1. InGaAs2, As PKA, CuAu-ordered zinc blende structure, bonded to 2 Ga and 2 In, 144-atom cell at 0 K, kicked along [1 -0.15 -0.7], 42° from pointing at a bonded neighbour, on a line that passes 1.1 Å from the As atom 4.2 Å ahead: r2SCAN molecular dynamics greatest kinetic energy of any other atom (after a recoil of 17.2 eV) 2.0 eV
2. InGaZnO4, O PKA, layered, ordered Ga/Zn sites, lattice constants b < a < c, 1 Ga + 3 In neighbours, 182 atoms, T = 0 K, PKA direction [-0.05 1 0.05], 39° from the nearest bond direction, impact parameter 0.5 Å on the O atom 3.3 Å along the path: r2SCAN molecular dynamics (remark: may be off, as a trajectory didn't conserve energy well) greatest kinetic energy of any other atom (after a recoil of 15.7 eV) 0.8 eV
3. GaP (F-43m, #216), P PKA, 4 Ga nearest neighbours, 144-atom supercell at 0 K, initial velocity ~3° from [-1-1-1] and 3° from the vector to one of those neighbours, aimed to miss the Ga atom 2.4 Å ahead by 0.1 Å: r2SCAN molecular dynamics greatest kinetic energy of any other atom (after a recoil of 6.91 eV) 3.6 eV, greatest kinetic energy of any other atom (after a recoil of 8.29 eV) 4.5 eV, greatest kinetic energy of any other atom (after a recoil of 9.95 eV) 5.6 eV, greatest kinetic energy of any other atom (after a recoil of 11.9 eV) 6.9 eV
4. WSe2, W PKA, 2H polytype (6 Se neighbours), 150-atom box at 0 K on the r2SCAN+rVV10 lattice, knock-on velocity parallel to [1 -0.71 -0.29 -0.73], 24° from head-on at a bonded neighbour, clearing the Se atom 2.3 Å ahead by 1.0 Å: r2SCAN molecular dynamics greatest kinetic energy of any other atom (after a recoil of 29.7 eV) 12.7 eV, greatest kinetic energy of any other atom (after a recoil of 32.6 eV) 14.1 eV, greatest kinetic energy of any other atom (after a recoil of 35.7 eV) 15.5 eV
5. GaN (P63mc, #186), N PKA, wurtzite, PKA bonded to 4 Ga, 192-atom supercell at 0 K, recoil direction [0.45 -1 0.55 0.56], 32° from the direction to a bonded neighbor, impact parameter 1.0 Å with the Ga atom 1.6 Å ahead: r2SCAN molecular dynamics greatest kinetic energy of any other atom (after a recoil of 11.9 eV) 1.7 eV, greatest kinetic energy of any other atom (after a recoil of 14.3 eV) 2.0 eV, greatest kinetic energy of any other atom (after a recoil of 15.7 eV) 2.1 eV, greatest kinetic energy of any other atom (after a recoil of 17.2 eV) 2.3 eV
6. Si2N2O, Si PKA, sinoite, lattice a > b > c, PKA coordinated by 3 N + 1 O, 200 atoms, T = 0 K, launched ≈3° off [100], 59° off the direction to a bonded neighbour, its line missing the N atom 0.9 Å ahead by 1.5 Å: r2SCAN molecular dynamics greatest kinetic energy of any other atom (after a recoil of 11.9 eV) 2.4 eV, greatest kinetic energy of any other atom (after a recoil of 14.3 eV) 2.3 eV, greatest kinetic energy of any other atom (after a recoil of 17.2 eV) 2.2 eV, greatest kinetic energy of any other atom (after a recoil of 20.6 eV) 2.9 eV, greatest kinetic energy of any other atom (after a recoil of 24.8 eV) 4.2 eV, greatest kinetic energy of any other atom (after a recoil of 29.7 eV) 2.8 eV
7. WS2, S PKA, 2H polytype (3 W neighbours), 150-atom box at 0 K on the r2SCAN+rVV10 lattice, knock-on velocity parallel to [-1 0.04 0.96 0.42], 4° from head-on at a bonded neighbour, clearing the W atom 2.4 Å ahead by 0.2 Å: r2SCAN molecular dynamics greatest kinetic energy of any other atom (after a recoil of 6.91 eV) 2.3 eV, greatest kinetic energy of any other atom (after a recoil of 9.95 eV) 3.5 eV, greatest kinetic energy of any other atom (after a recoil of 14.3 eV) 5.2 eV, greatest kinetic energy of any other atom (after a recoil of 15.7 eV) 5.8 eV, greatest kinetic energy of any other atom (after a recoil of 17.2 eV) 6.4 eV
8. SiC (P63mc, #186), C PKA, 4H structure, one of the nonequivalent lattice sites, 4-fold coordinated by Si, 192-atom simulation cell, T = 0 K, initial velocity along [0.45 0.55 -1 0.12] at 26° to a nearest-neighbor direction, aimed 0.8 Å wide of the C atom 3.0 Å ahead: r2SCAN molecular dynamics greatest kinetic energy of any other atom (after a recoil of 42.8 eV) 10.5 eV, greatest kinetic energy of any other atom (after a recoil of 46.9 eV) 11.1 eV, greatest kinetic energy of any other atom (after a recoil of 51.4 eV) 13.5 eV
9. HfO2, Hf PKA, monoclinic P2_1/c baddeleyite structure with a < b < c and β = 99°, CN = 7 (O), 192-atom cell, 0 K, knock-on direction [-1 -0.09 0.02], 47° off aiming at a bonded neighbour, line of flight 0.8 Å from the O atom 3.5 Å in front: r2SCAN molecular dynamics greatest kinetic energy of any other atom (after a recoil of 11.9 eV) 1.8 eV, greatest kinetic energy of any other atom (after a recoil of 14.3 eV) 1.1 eV, greatest kinetic energy of any other atom (after a recoil of 17.2 eV) 1.7 eV, greatest kinetic energy of any other atom (after a recoil of 20.6 eV) 2.3 eV, greatest kinetic energy of any other atom (after a recoil of 24.8 eV) 3.2 eV, greatest kinetic energy of any other atom (after a recoil of 29.7 eV) 4.0 eV